ScZr$_{5}$N$_{6}$ (space group C2/m), substitutional Hf impurity at the Zr site (site 3 of 3), 1 in 15 / PET-OMat-S (machine-learned potential) / ΔE$_{sub}$: -0.07 eV
AuCuSn$_{2}$ (space group P$\bar{1}$), substitutional Pd impurity at the Au site (site 1 of 2), 1 in 6 / PBEsol / ΔE$_{sub}$: -0.69 eV
Ba$_{2}$LaNbO$_{6}$ (space group R$\bar{3}$), substitutional Mo impurity at the Nb site, 1 in 4 / PBEsol / ΔE$_{sub}$: 3.09 eV
orthorhombic CaZrO$_{3}$, substitutional Hf impurity at the Ca site, 1 in 8 / r²SCAN+rVV10 / ΔE$_{sub}$: 3.67 eV
Ti3Sn (space group Pm-3m), V substituting for Sn, 1 in 8 / r²SCAN / ΔE$_{sub}$: 1.28 eV
Pb$_{3}$Hf$_{2}$SnO$_{9}$ (space group P3m1), substitutional Au impurity at the Pb site (site 3 of 3), 1 in 9 / r²SCAN+rVV10 / ΔE$_{sub}$: 4.54 eV
TiWSi (space group Pnma), substitutional Nb impurity at the Ti site, 1 in 8 / HSE06 / ΔE$_{sub}$: 0.38 eV
Ca$_{2}$MgCu$_{2}$ (space group P$\bar{3}$m1), substitutional Cd impurity at the Mg site, 1 in 6 / PET-OMat-S (machine-learned potential) / ΔE$_{sub}$: -0.04 eV
WMoS2Se2 (space group Pmm2), F substituting for S (next to 1 Mo and 2 W), 1 in 8 / rVV10 / ΔE$_{sub}$: -0.31 eV
RuAl$_{6}$ (space group Cmcm), substitutional Ag impurity at the Al site (site 3 of 3), 1 in 24 / PBEsol / ΔE$_{sub}$: 0.29 eV
D019 Fe3Ga (space group P63/mmc), Co substituting for Fe, 1 in 18 / r²SCAN / ΔE$_{sub}$: -0.18 eV
NiSi (space group Pmmn), substitutional Sn impurity at the Si site, 1 in 16 / SevenNet-0 (machine-learned potential) (remark: doubtful) / ΔE$_{sub}$: 1.59 eV